First-principles data

In2Al4N5As [P3m1], Er substituting for In (site 2 of 2), 1 in 8 by DFT (PBEsol) → substitution energy -2.69 eV
Cr2Ir [Fd-3m], Sb substituting for Cr, 1 in 16 by DFT (r2SCAN) → lattice constant a 6.707 Å, mean distance from the doped site to its 6 nearest neighbours 2.496 Å, change in volume per atom 3.521 %
IrGeSe [P$\bar{1}$], P$_{\mathrm{Se}}$, 1 out of 12 by DFT (PBEsol) → calculated widest gap near the Fermi level 0.621 eV, calculated gap between filled and empty levels 0.000 eV
Sr$_{2}$AgGeSi$_{2}$ [Fmmm], C$_{\mathrm{Si}}$, 1 out of 8 by DFT-LDA → density of states within about 0.4 eV of the Fermi level 0.263 states/eV per atom